DFT results

| compound | space group | case | theory | average nearest-neighbor distance [Å] | z_max − z_min of the atomic positions [Å] | a [Å] |
|---|---|---|---|---|---|---|
| trigonal zirconium(IV) molybdate | P-3m1 | freestanding sheet, layer count 1 | PBE+D3(BJ) | 1.791 | 6.978 | 5.912 |